crystal, space group, case, method, result
γ-indium monoselenide, R3m, +0.75% axial strain in the [11-20] direction, PBE+D3(BJ), volume 29.4 Å³ per atom
NaLiNb2O6, R32, -, MACE-MPA-0 (machine-learned potential), volume 11.8 Å³ per atom
TaRe, Cmmm, +0.5% uniaxial strain along [010], PBE, "near-Fermi-level density of states (DOS, window half-width ≈ 0.2 eV) 0.505 states/eV per atom; average v_F 7.106 10⁵ m/s; strain-induced change in total energy 0.470 meV/atom; applied uniaxial stress (σ > 0 for tension) 1.607 GPa"
PbSnSe2, R-3m, -, PBEsol, calculated density 7.343 g/cm³; ⟨d_NN⟩ 2.997 Å; a-axis length 4.259 Å; length of lattice vector c 20.89 Å; avg. NN distance at the Se site (6 neighbors) 3.013 Å